Calculated properties

| Crystal | Space group | Case | Functional | Remark | Result |
|---|---|---|---|---|---|
| TlBi₂ | P6/mmm, No. 191 | r2SCAN-relaxed structure | HSE06 + Boltzmann transport with a constant mean free path | the same calculation in r2SCAN missed its lab check; without dispersion, so weakly bound layers or chains may lie too far apart; the lattice has imaginary phonons at 295 K in one or more functionals; a component's sign depends on the scattering that is assumed | ordinary RH (B ∥ a, B → 0, 295 K) -0.830 ×10⁻¹⁰ m³/C; ordinary weak-field Hall coefficient at 295 K with the field along the c axis (negative for electron-like carriers) -3.83 ×10⁻¹⁰ m³/C; orientation-averaged normal Hall coefficient at 295 K (low field, negative for n-type conduction) -1.83 ×10⁻¹⁰ m³/C |
| SrPd2Si2 | I4/mmm | r2SCAN structure | PBEsol + Boltzmann transport with a constant mean free path | the same calculation in r2SCAN missed its lab check; a component's sign depends on the scattering that is assumed | ordinary RH (B ∥ a, B → 0, 295 K) 0.177 ×10⁻¹⁰ m³/C; ordinary weak-field Hall coefficient at 295 K with the field along the c axis (negative for electron-like carriers) 0.727 ×10⁻¹⁰ m³/C; orientation-averaged normal Hall coefficient at 295 K (low field, negative for n-type conduction) 0.360 ×10⁻¹⁰ m³/C |
| Zr₅Sn₃B | P6₃/mcm, No. 193 | r2SCAN-relaxed structure | PBEsol + Boltzmann transport with a constant mean free path | the same calculation in r2SCAN missed its lab check; the mean Hall coefficient's sign depends on the scattering that is assumed; so anisotropic that a polycrystal's value can lie far from the mean | ordinary RH (B ∥ a, B → 0, 295 K) -1.57 ×10⁻¹⁰ m³/C; ordinary weak-field Hall coefficient at 295 K with the field along the c axis (negative for electron-like carriers) -3.80 ×10⁻¹⁰ m³/C; orientation-averaged normal Hall coefficient at 295 K (low field, negative for n-type conduction) -2.31 ×10⁻¹⁰ m³/C |
| ScCu4Sn | F-43m | r2SCAN structure | r2SCAN + Boltzmann transport with a constant mean free path | this method missed its lab check; the lattice has imaginary phonons at 295 K in one or more functionals | ordinary low-field Hall coefficient RH at 295 K (negative for electrons) -2.30 ×10⁻¹⁰ m³/C |
| LuNi₄B | P6/mmm, No. 191 | r2SCAN-relaxed structure | PBEsol + Boltzmann transport with a constant mean free path | the same calculation in r2SCAN missed its lab check; a component's sign depends on the scattering that is assumed; so anisotropic that a polycrystal's value can lie far from the mean | ordinary RH (B ∥ a, B → 0, 295 K) -0.296 ×10⁻¹⁰ m³/C; ordinary weak-field Hall coefficient at 295 K with the field along the c axis (negative for electron-like carriers) 1.87 ×10⁻¹⁰ m³/C; orientation-averaged normal Hall coefficient at 295 K (low field, negative for n-type conduction) 0.427 ×10⁻¹⁰ m³/C |
| ThCr2Si2-type LaPd₂As₂ | - | r2SCAN-relaxed structure | r2SCAN + Boltzmann transport with a constant relaxation time | this method missed its lab check on Hall coefficients for a constant mean free path | ordinary RH (B ∥ a, B → 0, 295 K) 1.84 ×10⁻¹⁰ m³/C; ordinary weak-field Hall coefficient at 295 K with the field along the c axis (negative for electron-like carriers) 0.582 ×10⁻¹⁰ m³/C; orientation-averaged normal Hall coefficient at 295 K (low field, negative for n-type conduction) 1.42 ×10⁻¹⁰ m³/C |
| B2 ScIr | - | r2SCAN-relaxed structure | PBEsol + Boltzmann transport with a constant relaxation time | the same calculation in r2SCAN missed its lab check on Hall coefficients for a constant mean free path | ordinary low-field Hall coefficient RH at 295 K (negative for electrons) 8.13 ×10⁻¹⁰ m³/C |
| rock-salt titanium nitride | Fm3̄m, No. 225 | r2SCAN-relaxed structure | HSE06 + Boltzmann transport with a constant mean free path | the same calculation in r2SCAN missed its lab check | ordinary low-field Hall coefficient RH at 295 K (negative for electrons) -0.873 ×10⁻¹⁰ m³/C |
| HfSiTe (hafnium silicon telluride) | P4/nmm, No. 129 | r2SCAN-relaxed structure | r2SCAN+SOC + Boltzmann transport with a constant relaxation time | the same calculation in r2SCAN missed its lab check on Hall coefficients for a constant mean free path; without dispersion, so weakly bound layers or chains may lie too far apart; so anisotropic that a polycrystal's value can lie far from the mean | ordinary RH (B ∥ a, B → 0, 295 K) -1.89 ×10⁻¹⁰ m³/C; ordinary weak-field Hall coefficient at 295 K with the field along the c axis (negative for electron-like carriers) 1.10 ×10⁻¹⁰ m³/C; orientation-averaged normal Hall coefficient at 295 K (low field, negative for n-type conduction) -0.895 ×10⁻¹⁰ m³/C |
| HfAu | P4/nmm, No. 129 | r2SCAN-relaxed structure | HSE06 + Boltzmann transport with a constant mean free path | the same calculation in r2SCAN missed its lab check; a component's sign depends on the scattering that is assumed | ordinary RH (B ∥ a, B → 0, 295 K) 0.913 ×10⁻¹⁰ m³/C; ordinary weak-field Hall coefficient at 295 K with the field along the c axis (negative for electron-like carriers) 1.31 ×10⁻¹⁰ m³/C; orientation-averaged normal Hall coefficient at 295 K (low field, negative for n-type conduction) 1.05 ×10⁻¹⁰ m³/C |
| half-Heusler MgAuSn | F4̄3m, No. 216 | - | PBEsol + Boltzmann transport with electron-phonon scattering | the same calculation in r2SCAN missed its lab check on Hall coefficients for a constant mean free path | ordinary low-field Hall coefficient RH at 295 K (negative for electrons) 2.80 ×10⁻¹⁰ m³/C; 295 K carrier Hall mobility (phonon scattering only) 39 cm²/Vs |
| D024 HfPd₃ | - | r2SCAN-relaxed structure | LAK + Boltzmann transport with a constant mean free path | the same calculation in r2SCAN missed its lab check; a component's sign depends on the scattering that is assumed | ordinary RH (B ∥ a, B → 0, 295 K) -2.09 ×10⁻¹⁰ m³/C; ordinary weak-field Hall coefficient at 295 K with the field along the c axis (negative for electron-like carriers) 15.6 ×10⁻¹⁰ m³/C; orientation-averaged normal Hall coefficient at 295 K (low field, negative for n-type conduction) 3.80 ×10⁻¹⁰ m³/C |